Calculated properties

r2SCAN+U shifted to the HSE06 gap gives graftonite-type manganous phosphate a refractive index in the long-wavelength limit of 1.70, an ε$_{∞}$ of 2.90, a refractive index at 589 nm of 1.72, a long-wavelength Δn of 0.012, a birefringence Δn at 589 nm of 0.013 and a V$_{d}$ of 58. r²SCAN gives Ga$_{2}$Ag$_{4}$Sr$_{3}$ (C2/m, monoclinic) a wavelength of the dip in R(λ) of 610 nm and a R at the reflectance dip of 63 %. r2SCAN+rVV10 gives 1T-zirconium ditelluride (P-3m1, trigonal) a 11 component of the elastic stiffness tensor in Voigt notation of 76.4 GPa, a 12 component of the elastic stiffness tensor in Voigt notation of 15.5 GPa, a 13 component of the elastic stiffness tensor in Voigt notation of 10.4 GPa, a 33 component of the elastic stiffness tensor in Voigt notation of 37.0 GPa, a 44 component of the elastic stiffness tensor in Voigt notation of 14.8 GPa and a 14 component of the elastic stiffness tensor in Voigt notation of -4.6 GPa. r2SCAN+U gives RhMn$_{3}$Li$_{2}$O$_{8}$ (C2/m, monoclinic) a magnetization of 0.82 T.